Computed values

## tetragonal intermetallic Y₅RuIr₄ [P4/mmm], (110) surface plane, film thickness 9.6 Å
HSE12s results
remark: doubtful: it includes the strain energy of another functional's geometry
surface energy: 1.6 J/m²

## tetragonal intermetallic Mo₂Pd₃ [I4/mmm], (001) surface plane, film thickness 9.9 Å
LDA results
density of states within about 0.2 eV of the Fermi level: 0.863 states/eV per atom

## 4Hb-tantalum disulfide [P6₃/mmc], nanosheet, 3L
HSE06+D3(BJ) results
density of states within about 0.2 eV of the Fermi level: 0.435 states/eV per atom

## tetragonal Fe₁₂Ga₂SiGe [I4/mmm]
MACE-MPA-0 (machine-learned potential) results
shear modulus (Hill average): 70.76 GPa
Young's modulus (Hill average): 188.0 GPa
highest zone-centre vibration of the computed cell: 319.8 cm⁻¹
energy of mixing from Fe6GaSi and Fe6GaGe in the P4/mmm structure: -0.967 meV/atom
Poisson's ratio (Hill average): 0.328
longitudinal speed of sound in a polycrystal: 5.915 km/s

## monoclinic AlIn₅Ga₂Te₄Se₄ [Pm]
r2SCAN+D3(BJ) results
volume: 31 Å³ per atom

## monoclinic intermetallic Zr₂Ti₂CuAg [Pm]
LDA results
calculated band gap: 0.0 eV

## 2H-NbSe2 [P63/mmc], V substituting for Nb, 1 in 8
rVV10 results
lattice constant a: 3.500 Å
lattice constant c: 12.97 Å
mean distance from the doped site to its 6 nearest neighbours: 2.582 Å
change in volume per atom: -0.405 %

## monoclinic intermetallic SrCa₂Pt₈Pd [C2/m], neutral Pt-on-Ca antisite defect (PtCa), 36 atoms per supercell, pure elements as reference
HSE06 results
remark: doubtful: it includes the strain energy of another functional's geometry
formation energy: 3.4 eV

## orthorhombic gallium aluminum arsenide (GaAl₂As₃) [Cmc2₁], (110) surface plane, film thickness 12.0 Å
HSEsol results
remark: doubtful: it includes the strain energy of another functional's geometry
surface energy: 0.7 J/m²

## tetragonal intermetallic LaPt₂Zn₂ [P4/mmm]
HSE06 results
density of states within about 0.4 eV of the Fermi level: 0.383 states/eV per atom

## tetragonal ordered Ge₀.₂Si₀.₈ [I4₁/a], neutral Si vacancy (VSi), Si-rich limit, 40-atom supercell
vdW-DF3-opt1 results
remark: doubtful: it includes the strain energy of another functional's geometry
formation energy: 3.3 eV

## trigonal intermetallic Mn₃Rh₂Pt [P3̄m1]
vdW-DF2 results
net magnetic moment: 2.2 μB per atom

## monoclinic niobium tungsten cobalt germanide (NbW₃Co₄Ge₄) [Pm]
HSE06 results
volume: 13 Å³ per atom

## Th2S2SeH2, As substituting for Se in a sheet, 1 in 4
HSE12 results
calculated widest gap near the Fermi level: 2.580 eV
calculated gap between filled and empty levels: 0.905 eV
net spin moment of the cell: 1 μB
largest spin moment on one atom: 0.427 μB

## tetragonal intermetallic WMoCr [P4/nmm]
LDA results
density of states within about 0.2 eV of the Fermi level: 0.667 states/eV per atom

## full-Heusler ScPd₂Pb, Pb-site Bi (BiPb), doped with 25% bismuth
PBEsol results
density of states within about 0.4 eV of the Fermi level: 0.469 states/eV per atom

## tetragonal intermetallic Ti₂Rh [I4/mmm], Ti-site Cu (CuTi), 1-in-18 replacement
r2SCAN results
density of states within about 0.4 eV of the Fermi level: 0.734 states/eV per atom

## D022 vanadium trialuminide, Al-site Zr (Zr_Al) (site 2 of 2), doped with 6.67% zirconium
LDA results
density of states within about 0.4 eV of the Fermi level: 0.498 states/eV per atom

## tetragonal lanthanum palladium nickel antimonide (LaPdNiSb₂) [P4/nmm], neutral Ni vacancy (VNi), supercell of 30 atoms
r2SCAN results
mean outward shift of the defect site's first shell of neighbours: -0.017 Å
largest shift of a host atom: 0.051 Å

## orthorhombic Mo₂N (dimolybdenum nitride) [Pmmn], (100) surface plane, film thickness 7.2 Å
MVS results
calculated band gap: 0.0 eV
lab value: bulk Mo2N (phase not stated): band gap = 0 eV (a metal, no gap)

## orthorhombic ordered BaSn₀.₅Ge₀.₅ [Amm2]
MACE-MPA-0 (machine-learned potential) results
formation energy: -0.6 eV per atom

## rhombohedral intermetallic Hf₂CrMn₃ [R3̄m], Mn-site Fe (FeMn), 1-in-12 replacement
r2SCAN results
remark: doubtful
substitution energy: 0.1 eV

## tetragonal ordered W₀.₅Mo₀.₅Pd₂ [P4/mmm], (110) surface plane, film thickness 7.7 Å
PBEsol results
density of states within about 0.2 eV of the Fermi level: 0.829 states/eV per atom

## rhombohedral indium telluride (In₃Te₄) [R3̄m], Te-site Cl (ClTe) (3-fold site), 1-in-16 replacement
r2SCAN+D3(BJ) results
lattice constant a: 4.276 Å
lattice constant c: 40.70 Å
mean distance from the doped site to its 3 nearest neighbours: 2.817 Å
change in volume per atom: -0.761 %